crystal & case & theory & remark & equilibrium charge state with E$_{F}$ = E$_{VBM}$ of Si$_{0.75}$Ge$_{0.25}$ [e] & stable charge state for the Fermi level at the Si$_{0.75}$Ge$_{0.25}$ conduction band minimum [e] \\
\hline
interstitial H atom close to the interface of HfO$_{2}$/SiO$_{2}$ with Si$_{0.75}$Ge$_{0.25}$(001) pseudomorphically strained to Si & 0.5 Å into the Si0.75Ge0.25 from interface 4, the lower (001) face of Si0.75Ge0.25 against SiO2, bonded to 1 Si at charge +1, bonded to 1 Si at charge -1 & DFT-r2SCAN & one site in one model; shallow levels aren't counted & 1 & -1 \\
Si•(Si₂O) dangling bond near the SiO$_{2}$/Si$_{0.75}$Ge$_{0.25}$(001) interface with the Si$_{0.75}$Ge$_{0.25}$ held to the Si in-plane lattice & 0.8 Å into the Si0.75Ge0.25 from interface 2 & HISS & one site in one model; shallow levels aren't counted & 1 & 0.00 \\
V_Si near the interface of Si$_{0.75}$Ge$_{0.25}$ grown pseudomorphically on Si(001) & 4.8 Å into the Si from interface 1, at a site bonded to 4 Si & DFT-HSE06 & one site in one model; shallow levels aren't counted & 0.00 & -2 \\